DFT results

Compound, Space group, Theory, Result
CuKS₃Zr, "Cmcm, no. 63", r²SCAN, electron density of states mass 3.0 m_e; effective density of conduction states at 300 K 1.3e+20 per cm³; distance to the next conduction band 0.00 eV; hole mass 0.69 m_e; hole density of states mass 1.3 m_e; effective density of valence states at 300 K 3.9e+19 per cm³
Li2CaMoF8, I-4, r2SCAN+U, electron density of states mass 12 m_e; effective density of conduction states at 300 K 9.9e+20 per cm³; distance to the next conduction band of its spin 0.05 eV; distance to the conduction bottom of the other spin 0.20 eV; hole mass 7.3 m_e; hole density of states mass 4.4 m_e
Cl₁₂FeFr₄Sb, "P4/mmm, no. 123", r2SCAN+U+rVV10, electron density of states mass 1.6 m_e; effective density of conduction states at 300 K 5.3e+19 per cm³; distance to the next conduction band of its spin 0.22 eV; hole mass 3.5 m_e; hole density of states mass 4.1 m_e; effective density of valence states at 300 K 2.1e+20 per cm³
C₃₀H₂₂Cl₂N₂O₄Pt, "P1̄, no. 2", r2SCAN+rVV10, electron density of states mass 4.9 m_e; effective density of conduction states at 300 K 2.7e+20 per cm³; distance to the next conduction band 0.01 eV; hole density of states mass 23 m_e; effective density of valence states at 300 K 2.7e+21 per cm³; distance to the next valence band 0.40 eV
Li4Mn3SnO8, C2/m, r2SCAN+U, electron density of states mass 4.6 m_e; effective density of conduction states at 300 K 2.5e+20 per cm³; distance to the next conduction band of its spin 0.27 eV; hole mass 4.0 m_e; hole density of states mass 10 m_e; effective density of valence states at 300 K 8.5e+20 per cm³
Ba₃GeTe₄, "Pmn2₁, no. 31", r2SCAN+rVV10, electron density of states mass 1.4 m_e; effective density of conduction states at 300 K 4.3e+19 per cm³; distance to the next conduction band 0.00 eV; hole mass 1.1 m_e; hole density of states mass 1.8 m_e; effective density of valence states at 300 K 5.9e+19 per cm³
Cs₃Pm₂Se₆Tb, "C2/m, no. 12", r2SCAN+rVV10, electron density of states mass 1.2 m_e; effective density of conduction states at 300 K 3.3e+19 per cm³; distance to the next conduction band 0.48 eV; hole mass 0.80 m_e; hole density of states mass 1.5 m_e; effective density of valence states at 300 K 4.5e+19 per cm³
C₁₄H₁₄CdCl₂N₂O, "P1̄, no. 2", r2SCAN+rVV10, electron density of states mass 8.2 m_e; effective density of conduction states at 300 K 5.9e+20 per cm³; distance to the next conduction band 0.11 eV; hole mass 3.3 m_e; hole density of states mass 4.4 m_e; effective density of valence states at 300 K 2.3e+20 per cm³